crystal  space group  system  theory  remark  result
CsTiTeSe  Cc, no. 9  -  SCAN+rVV10  doubtful  hole effective mass m_h* harmonically averaged over directions 3.979 m0
SrMgC4  C2/m, no. 12  -  r2SCAN+D4  -  hole effective mass m_h* harmonically averaged over directions 1.979 m0
K2MgGeS4  I-42m, no. 121  -  PBEsol  doubtful  hole effective mass m_h* harmonically averaged over directions 1.013 m0
MgCdZn4S2Se4  P1, no. 1  -  r2SCAN  -  hole effective mass m_h* harmonically averaged over directions 0.382 m0; modulus of rigidity (Hill average) 25.56 GPa; VRH Young's modulus 67.58 GPa; energy of mixing ΔE_mix (reference states: MgZn2SSe2 and CdZn2SSe2, both in space group Cm) 0.228 meV atom⁻¹; VRH Poisson's ratio 0.322; isotropic aggregate V_P 4.566 km/s
Zr3Pd4As4  I-42m, no. 121  -  PBEsol  -  hole effective mass m_h* harmonically averaged over directions 0.361 m0
Ag4Ga4Se3S5  P1, no. 1  -  r2SCAN  -  hole effective mass m_h* harmonically averaged over directions 0.458 m0; energy of mixing ΔE_mix (reference states: AgGaS2 and AgGaSe2, both in space group Pna21) 4.934 meV atom⁻¹
Cd2SnGeP4  I-4, no. 82  -  PBEsol  -  hole effective mass m_h* harmonically averaged over directions 0.135 m0
Ge3ZnO4  Pm, no. 6  -  rVV10  -  hole effective mass m_h* harmonically averaged over directions 0.727 m0; modulus of rigidity (Hill average) 17.49 GPa; VRH Young's modulus 43.57 GPa; largest normal-mode wavenumber at the simulation cell's Brillouin-zone center 605.0 cm⁻¹; VRH Poisson's ratio 0.245
B5N4P  I-4  -  r2SCAN  -  hole effective mass m_h* harmonically averaged over directions 0.543 m0
NaLi2AgIn2Ga2S8  C2  -  PBEsol  doubtful  hole effective mass m_h* harmonically averaged over directions 0.640 m0
CoS2Cl2  C2/m  -  TM  -  hole effective mass m_h* harmonically averaged over directions 1.024 m0
ScNbPt2Sn2  Pmn2_1, no. 31  -  PBEsol  -  hole effective mass m_h* harmonically averaged over directions 0.861 m0; modulus of rigidity (Hill average) 64.17 GPa; VRH Young's modulus 167.8 GPa; VRH Poisson's ratio 0.307; isotropic aggregate V_P 4.720 km/s
NaBaSr3Ta3O12  R-3m, no. 166  -  PBEsol  doubtful  hole effective mass m_h* harmonically averaged over directions 1.103 m0
AlSF  P3m1, no. 156  -  HSE06+D3  -  hole effective mass m_h* harmonically averaged over directions 1.961 m0
Sn2S3Se  Cm, no. 8  two-dimensional structure, 2L  rev-vdW-DF2  -  hole effective mass m_h* harmonically averaged over directions 0.457 m0
SrCaAuP  Cm, no. 8  -  PBEsol  doubtful  hole effective mass m_h* harmonically averaged over directions 1.549 m0
bismuth selenide bromide (BiSeBr)  P3m1, no. 156  -  r2SCAN+D3(BJ)  -  hole effective mass m_h* harmonically averaged over directions 1.011 m0
MoWS2Se2  P2/m, no. 10  -  GFN1-xTB (tight binding)  doubtful  hole effective mass m_h* harmonically averaged over directions 2.026 m0
Ge2SeTe  R3m  -  r2SCAN  -  hole effective mass m_h* harmonically averaged over directions 0.251 m0
Ba2UMnS6  Fm-3m, no. 225  -  HSE06  -  hole effective mass m_h* harmonically averaged over directions 0.580 m0; maximum site-projected spin moment 4.217 μ_B
InSiTeS2  -  two-dimensional structure  HSE06  -  hole effective mass m_h* harmonically averaged over directions 0.668 m0
Al2PAs  P2_1/m, no. 11  -  r2SCAN+D4  -  hole effective mass m_h* harmonically averaged over directions 0.210 m0
Sn3Pt2S10  C2/m, no. 12  -  r2SCAN+D3(BJ)  -  hole effective mass m_h* harmonically averaged over directions 1.408 m0
Zn2Cd3SeTe4  P1, no. 1  -  PBEsol  -  hole effective mass m_h* harmonically averaged over directions 0.154 m0
Mg2Ga2S2Se3  P-3m1  sheet, 2 layers  r2SCAN+D3(BJ)  -  hole effective mass m_h* harmonically averaged over directions 0.401 m0
Sr6As2PAt3  C2/m  -  r2SCAN  -  hole effective mass m_h* harmonically averaged over directions 0.660 m0; modulus of rigidity (Hill average) 18.22 GPa; VRH Young's modulus 45.21 GPa; energy of mixing ΔE_mix (reference states: Sr2PAt and Sr2AsAt, both in space group R-3m) 0.446 meV atom⁻¹; VRH Poisson's ratio 0.240; isotropic aggregate V_P 3.267 km/s
HfPt2S2Se4  C2/m, no. 12  -  GLLB-SC  -  hole effective mass m_h* harmonically averaged over directions 0.699 m0
Ga4Al2PSb4As  P1, no. 1  -  r2SCAN  -  hole effective mass m_h* harmonically averaged over directions 0.165 m0; energy of mixing ΔE_mix (reference states: Ga4Al2PAs5 and Ga4Al2PSb5, both in space group R3) 2.793 meV atom⁻¹
As2SSe2  R-3m, no. 166  -  TM  doubtful  hole effective mass m_h* harmonically averaged over directions 0.371 m0
Y2CdMgAs2O2  P-4m2, no. 115  -  PBEsol  -  hole effective mass m_h* harmonically averaged over directions 0.398 m0
Hg2Zn3CdS2Se4  P1, no. 1  -  r2SCAN  -  hole effective mass m_h* harmonically averaged over directions 0.229 m0; modulus of rigidity (Hill average) 21.62 GPa; VRH Young's modulus 57.94 GPa; energy of mixing ΔE_mix (reference states: HgZn2SSe2 and HgCd2SSe2, both in space group Cm) 2.474 meV atom⁻¹; VRH Poisson's ratio 0.340; isotropic aggregate V_P 3.815 km/s
La4AlGa3O12  P-1, no. 2  -  HSE06  doubtful  hole effective mass m_h* harmonically averaged over directions 1.686 m0